Simulation summary

Calculations on the (10-11) surface of Ir4Rh (space group R-3m) (7.0 Å film) with r²SCAN yield a work function φ of 5.2 eV.

With r²SCAN, we obtain for a (010) slab of Ag2Ba4N (~12 Å thick, indexed on the ordered crystal's axes) a work function φ of 2.1 eV.

Calculations on the (100) surface of IrRhNi2 (space group I-4m2) (7.2 Å film) with r²SCAN+rVV10 yield a work function φ of 5.3 eV.

With PBEsol, we obtain for a (100) film of ZrMnPt2 (about 8 Å thick) a work function φ of 4.4 eV.

With vdW-DF-cx, we obtain for tetragonal BaFe2Se4(101) surface (space group I4/m) (thickness t = 8.6 Å) (remark: not the ground state; doubtful) a work function φ of 4.7 eV.

With WC, we obtain for tetragonal Ga3Ir2Pd(110) surface (space group P4/mmm) (thickness t = 10.3 Å) a work function φ of 4.9 eV.

Calculations on trigonal TaTiW(11-20) surface (space group P3m1) (thickness t = 6.8 Å) with HSE12s yield a work function φ of 4.8 eV.

With BEEF-vdW, we obtain for tetragonal Al5PtRh4(110) surface (space group P4/mmm) (thickness t = 6.2 Å) a work function φ of 5.0 eV.

With SOGGA, we obtain for the (100) surface of Zr2VSi2 (space group P4/mbm) (6.6 Å film) a work function φ of 3.7 eV.

With r²SCAN, we obtain for tetragonal InIrY2(110) surface (space group P4/mmm) (thickness t = 7.3 Å) a work function φ of 3.6 eV.

Calculations on tetragonal MoNV(100) surface (space group P4/nmm) (thickness t = 4.3 Å) with r²SCAN yield a work function φ of 4.1 eV.

With r²SCAN+D3(BJ), we obtain for the (001) surface of Sc2GaSn3 (space group I41/amd) (22.6 Å film) a work function φ of 4.1 eV.